Computed values

1. (In, Ta) co-doped anatase TiO₂ (1 In_Ti + 1 Ta_Ti in 16 f.u.), lowest-energy arrangement found, stress-free relaxation, space group Pm, anatase axes a ≤ b, mechanically clamped single domain at 0 K: r2SCAN+rVV10 with PBEsol's Born charges and ε∞ (remark: this method missed its lab check; functionals disagree on whether it's polar) lowest principal static permittivity 24.8, middle principal static permittivity 65.1, highest principal static permittivity 87.3
2. non-crystalline In-Ga oxide of metal composition In:Ga = 1:5, In atom (bonded to 5 O at 2.07 to 2.16 Å), quenched structure 6, no defects: HSE06 on r2SCAN geometries (remark: such values missed their lab check, which had only other elements; a learned potential made the glass) quadrupole coupling C_Q of ¹¹⁵In 345 MHz
3. Al(C₂H₄)(C₂H₅)₂ + H₂ abstraction channel of the gas-phase H + Al(C₂H₅)₃ reaction: ωB97M-V//ωB97X-D3(BJ) (remark: this method missed its lab check on activation energies) activation enthalpy at 298 K (from separated reactants, doublet path) 6.7 kJ/mol
4. reaction Ni(dmap)2* → Ni(CH3N(CH3)CHCH(CH3)O)(dmap)* + H* on Ni/Si-terminated NiSi(111) precovered with 3.9 CH3 per nm², 1.54 nm² cell, dmap: 1-dimethylamino-2-propoxide: RPBE//rev-vdW-DF2 (remark: a bond is so stretched that an adsorbate may be little more than its pieces; the layer rearranges into a higher form than its reference, and a lower one may exist) activation barrier from the adsorbed reactant 2.27 eV
5. amorphous In-Ga-Zn oxide (In:Ga:Zn = 2:3:1), Zn atom (bonded to 3 O; to 4 O without the defect; 2.85 Å from the defect) at an O vacancy holding one H (charge +1; as H on metal; the missing O was bonded to 2 Ga and 1 Zn; nearest metals Ga at 1.7 Å, Zn at 2.2 Å, Ga at 2.2 Å, Zn at 2.8 Å and Ga at 3.2 Å): r2SCAN meta-GGA (remark: such values missed their lab check; a learned potential made the glass; includes a lasting rearrangement of the glass) quadrupole coupling C_Q of ⁶⁷Zn 44.7 MHz, field-gradient asymmetry η 0.16
6. Sb₂Te₃, primary knock-on antimony atom, tetradymite structure, PKA bonded to 6 Te, 140-atom supercell at 0 K, r2SCAN+rVV10 lattice, recoil along [-0.84 1 -0.16 -0.28], 14° from the nearest bond direction, impact parameter 0.8 Å with the Te atom 3.1 Å ahead, single trajectory at 10.9 eV recoil energy: PBEsol on r2SCAN geometries (remark: not checked against measurements) energy stored in the relaxed damage 0.99 eV
7. CH₃NH₂ adsorbed on the Al-terminated NiAl(100) surface: detailed balance with unit sticking on rev-vdW-DF2 (remark: this method missed its lab check on binding energies) log10 of the desorption rate constant in s⁻¹ (200 °C) 1.9, log10 of the desorption rate constant in s⁻¹ (300 °C) 4.4, log10 of the desorption rate constant in s⁻¹ (400 °C) 6.2
8. Cl-covered Ge(111) with one Cl adsorbed on each first-layer Ge atom, recoil ejection of GeCl from the surface, GeCl with 3 Ge-Ge bonds to the surface given 5.81 eV of translational energy straight out along the normal, its Ge starting 2.16 Å under the highest atom, single run in a 1.25 nm² cell at 0 K: r2SCAN molecular dynamics magnetic moment within the GeCl's atomic spheres (at 16.56 fs) 0.00 μB, magnetic moment within the GeCl's atomic spheres (at 34.95 fs) 0.00 μB, magnetic moment within the GeCl's atomic spheres (at 56.76 fs) 0.17 μB, magnetic moment within the GeCl's atomic spheres (at 82.99 fs) 0.09 μB, magnetic moment within the GeCl's atomic spheres (at 114.25 fs) 0.00 μB, magnetic moment within the GeCl's atomic spheres (at 145.51 fs) 0.00 μB
9. C-type Y₂O₃, substitutional titanium impurity at the yttrium site (Ti_Y), charge 0, spin 1/2, on the Y site with 6 O at a mean 2.28 Å, about S6 symmetry, nucleus: Ti with 6 O at 2.14 to 2.16 Å, part of the defect and with the most spin: DD-PBE0 on HSE06 geometries net spin on the atom (in its Voronoi cell) 0.921 electrons
10. the reaction AlH2(N(CH3)3)* → AlH2* + N(CH3)3* on Al/Cu-terminated θ-CuAl2(101): optB88-vdW//rev-vdW-DF2 (remark: the same calculation in rev-vdW-DF2 missed its lab check) activation barrier from the adsorbed reactant 0.66 eV
11. Pt (space group Fm3̄m, No. 225), stretched along [100], otherwise unconstrained: r2SCAN meta-GGA (remark: a lower, probably false magnetic state was set aside; sensitive to the electronic smearing; past the first instability in r2SCAN) true tensile stress (at 7.5% tensile strain) 10.2 GPa, true tensile stress (at 10% tensile strain) 13.6 GPa, true tensile stress (at 12.5% tensile strain) 17.3 GPa, true tensile stress (at 15% tensile strain) 20.9 GPa, true tensile stress (at 17.5% tensile strain) 23.9 GPa, true tensile stress (at 20% tensile strain) 26.0 GPa
12. clean NiO(100), etch step SOCl2(g) → Cl (on 1 Ni) + SOCl (on 2 Ni and 1 O), with the surface's Ni-O parted (SOCl2 breaking its S-Cl bond), 1.38 nm² surface cell: RPBE//r2SCAN+rVV10 (remark: not checked against measurements; no Hubbard U; other bonds change too) energy of the same dissociation (from the separated reactants to its lowest product found, which may be bonded otherwise than in the equation) -0.47 eV